Calculated properties

Q: What does r²SCAN give for SrGa7 in P4/mmm?
A: The ΔH_f is -0.1 eV/atom.

Q: What does r²SCAN give for InNbTi in P6_3/mmc?
A: The magnetization M is 0.0 μB per atom.

Q: What does r²SCAN+rVV10 give for KN3 in Pnnm?
A: The ΔH_f is -0.2 eV/atom.
As measured, KN3 (I4/mcm) has a formation enthalpy of -0.33 kcal/mol.

Q: What does r²SCAN+rVV10 give for Ta2NiS5 in Cmcm?
A: The density ρ is 6.12 g cm⁻³, the E_compound − E_competing phases is 1 meV per atom, the E_coh is 5.69 eV/atom and the DOS at E_F is 0.10 per eV per atom.